DFT results

Calculations on the (010) surface of SnSiO4 (Cmmm) (16.1 Å film) with rev-vdW-DF2 yield an ionization potential (IP) of 7.3 eV.